First-principles data

When Ga3In(100) [No. 139] (6.1 Å film) is calculated with PBEsol, the WF is 4.32 eV.
When the (010) surface of V2TaNbO8 [Immm] (9.8 Å film) is calculated with r2SCAN, the WF is 4.54 eV.
We ran r2SCAN on the (101) surface of La5Cu4Zn [P4/mmm] (3.5 Å film) and found that its WF is 2.77 eV.
We ran PBEsol on CrMo3(110) [No. 123] (6.5 Å film) and found that its WF is 4.77 eV.
When a sheet of Nb2ZrTe6 [No. 12] (1 layer) is calculated with optB86b-vdW, the WF is 4.87 eV.
When GaPdMg(10-10) [No. 189] (21.3 Å film) is calculated with LDA, the WF is 4.48 eV.
We ran LDA on Zn8Ag2Ir(001) [No. 71] (5.7 Å film) and found that its WF is 4.06 eV.
We ran r2SCAN+D3(BJ)-ATM on Nb8TaTi2(110) [No. 12] (8.6 Å film) and found that its WF is 3.76 eV.
We ran PBEsol on Pt4Rh(10-11) [No. 166] (9.5 Å film) and found that its WF is 5.58 eV.
We ran TM on CuBaSi(11-20) [No. 187] (12.3 Å film) and found that its WF is 2.88 eV.
When InBa4O(001) [No. 88] (4.5 Å film) is calculated with PBEsol, the WF is 2.23 eV.
We ran HSEsol on ZnMg2Ba3(110) [No. 123] (11.6 Å film) and found that its WF is 2.45 eV.
We ran HSE12 on a (110) film of YScAgCu (about 10 Å thick) and found that its WF is 3.49 eV.
We ran TASK on the (100) surface of SrIr2In2 [P4/nmm] (6.7 Å film) and found that its WF is 3.25 eV.
When the (10-10) surface of La2Pd6Al [P-3m1] (14.9 Å film) is calculated with r2SCAN, the WF is 3.24 eV.
We ran HSE06 on MgCa2Sr2(110) [No. 139] (8.8 Å film) and found that its WF is 2.71 eV.
We ran WC on a (010) film of Rh2Cr (about 14 Å thick ({10-10} on the underlying hexagonal axes)) and found that its WF is 5.08 eV.
We ran HSE06 on Ga2Ag2Mg2Ba(10-11) [No. 166] (11.6 Å film) and found that its WF is 3.35 eV.
We ran LDA on a (10-10) film of AlGa2Zr6 (about 13 Å thick (on the ordered crystal's own axes)) and found that its WF is 3.96 eV.
When the (11-20) surface of TiTa2Ru4Al [R-3m] (4.3 Å film) is calculated with r2SCAN+SOC, the WF is 4.52 eV.
When CoGe(100) [No. 62] (13.4 Å film) is calculated with r2SCAN, the WF is 4.83 eV.
We ran r2SCAN+rVV10 on VNiO4(110) [No. 15] (13.6 Å film) (remark: doubtful: the run may have ended in a false, metastable or unconverged electronic or spin state) and found that its WF is 7.88 eV.
When the (001) surface of InSn [Pmmn] (13.4 Å film) is calculated with HSE06, the WF is 4.17 eV.
We ran r2SCAN on the (100) surface of V5Sn [Cmmm] (6.5 Å film) and found that its WF is 4.84 eV.
When Mo2TaSi6(001) [No. 12] (9.0 Å film) is calculated with LDA, the WF is 4.37 eV.
When MoTa2N3(110) [No. 26] (8.2 Å film) is calculated with r2SCAN+SOC, the WF is 3.82 eV.
We ran OFR2 on a (0001) film of Sc2Ni6Si (about 11 Å thick (on the ordered crystal's own axes)) and found that its WF is 4.54 eV.
When CsCl-type AuSc(110) (4.7 Å film) is calculated with HSEsol, the WF is 3.87 eV.
We ran PBEsol on a (110) film of GaAgAuSc (about 9 Å thick, with Zn for the outermost Ag) and found that its WF is 4.10 eV.
When the (010) surface of Ag3SF2 [Immm] (4.9 Å film) is calculated with r2SCAN+SOC (remark: doubtful), the WF is 5.33 eV.
We ran PBEsol on PdRh2Mg6(0001) [No. 164] (16.9 Å film) and found that its WF is 3.20 eV.
When a (110) film of CuWTa2 (about 9 Å thick) is calculated with HISS, the WF is 4.94 eV.